Calculated properties

Nb2AsP in P1, Hf-for-Nb substitution (site 2 of 4), 1-in-12 replacement; r²SCAN+rVV10 (remark: doubtful: it includes the strain energy of another functional's geometry); substitutional energy: -0.34 eV
titanium tungsten silicide Ti2WSi6 in C222, Zr-for-Ti substitution, 1-in-8 replacement; PET-OMAD-S (machine-learned potential); substitutional energy: 0.38 eV
Pb3S2Se in I4/mmm, P-for-S substitution, 1-in-10 replacement; GGA-PBE; substitutional energy: 1.78 eV
TaW3S8 in Pmm2, In substituting for W (site 3 of 3), 1 in 6; rev-vdW-DF2; substitutional energy: 4.97 eV
L21 InCu2Sc, Cd-for-In substitution, 1-in-8 replacement; PET-MAD-S 1.6 (machine-learned potential); substitutional energy: 0.52 eV
rock-salt YAs, Si-for-As substitution, 1-in-16 replacement; r²SCAN; substitutional energy: 2.72 eV
gamma-Si3N4, Ga-for-Si substitution (4-fold site), 1-in-12 replacement; SevenNet-0 (machine-learned potential); substitutional energy: 2.44 eV
lanthanum magnesium silicide LaMg4Si3 in P4/mmm, Sb-for-Si substitution (8-fold site), 1-in-12 replacement; PBE+D3(BJ) (remark: doubtful: it includes the strain energy of another functional's geometry); substitutional energy: 0.07 eV
S in P3221, Se substitutional, 1-in-27 replacement; GGA-PBE; substitutional energy: 0.08 eV
R8 Ge in R-3, As substitutional (site 2 of 2), 1-in-32 replacement; PET-OMAD-S (machine-learned potential); substitutional energy: 0.17 eV
SnSiTe in P4/nmm, Se-for-Te substitution, 1-in-8 replacement; PET-OMat-S (machine-learned potential) (remark: doubtful: it includes the strain energy of another functional's geometry); substitutional energy: -0.31 eV
ZrSeF2 in P4/mmm, Sb substituting for Zr, 1 in 8; r²SCAN; substitutional energy: 6.78 eV
h-ScN, C-for-N substitution, 1-in-16 replacement; DFT-LDA (remark: doubtful: it includes the strain energy of another functional's geometry); substitutional energy: 5.04 eV
Zr2CN in Pmmm, B-for-N substitution, +3% (100) biaxial strain ({110} of the parent cubic lattice), 1 out of 8 replaced; SevenNet-l3i5 (machine-learned potential); substitutional energy: 2.30 eV
Y3Si2I in P-3m1, P-for-Si substitution, 1-in-8 replacement; GGA-PBEsol; substitutional energy: -2.23 eV
Pt2S2SeTe in Pm, Bi substituting for Te, 1 in 8; r²SCAN+D3(BJ)-ATM (remark: doubtful: it includes the strain energy of another functional's geometry); substitutional energy: -0.08 eV